r²SCAN gives ruthenium monosilicide (Pm-3m) (tensile loading in the [111] direction, uniaxial stress state) (remark: past the first instability in r2SCAN) an interatomic distance of the most elongated Ru-Si neighbor pair at 10% strain in tension of 2.775 Å, an interatomic distance of the most elongated Ru-Si neighbor pair at 12.5% strain in tension of 2.838 Å, an interatomic distance of the most elongated Ru-Si neighbor pair at 15% strain in tension of 2.901 Å, an interatomic distance of the most elongated Ru-Si neighbor pair at 17.5% strain in tension of 2.964 Å, an interatomic distance of the most elongated Ru-Si neighbor pair at 20% strain in tension of 3.027 Å and an interatomic distance of the most elongated Ru-Si neighbor pair at 22.5% strain in tension of 3.091 Å.